Simulation summary

According to r2SCAN+rVV10, the band of the symmetric Si-C stretch of CH3 bonded to Si (mixed with the symmetric Si-O stretch of O bonded to two Si; motion of the slab's own bonds; one mode per cell) at the reacting site after the step O-H* + SiMe3(OEt) → O-SiMe3* + EtOH on amorphous SiO2 with 4.1 OH per nm² (1.5 nm² cell) (remark: one small patch, and a learned potential made the glass; the product may have lower forms; less sure, as it couples to atoms that were held) has a share of the named motion in the band of 62 %.